Computed values

rhombohedral GeSe [R-3m], two-dimensional (2D) nanosheet, 3 layers; rVV10; cleavage energy: 0.6 J m⁻²
ZrS2Br2 [P-1], sheet, 4 layers; PET-OMAD-S+D3(BJ) (machine-learned potential); cleavage energy: 0.4 J m⁻²
16H polytype of CdI2 [P63mc], two-dimensional (2D) nanosheet, 3 layers; LDA; cleavage energy: 0.1 J m⁻²
rhombohedral ZrS2 [R-3m], two-dimensional (2D) nanosheet, 3 layers; SevenNet-l3i5+D3(BJ) (machine-learned potential); cleavage energy: 0.4 J m⁻²
MgB2F8 [C2/m], sheet, 2 layers; rVV10; cleavage energy: 0.3 J m⁻²
monoclinic Mo2SSe2Te [Cm], two-dimensional (2D) nanosheet, 4 layers; rVV10; cleavage energy: 0.5 J m⁻²
triclinic Re2STe3 [P-1], two-dimensional (2D) nanosheet, 2 layers; HSE06+D3; cleavage energy: 0.3 J m⁻²
CdI2-type TiTe2, two-dimensional (2D) nanosheet, 2 layers; LDA; cleavage energy: 0.3 J m⁻²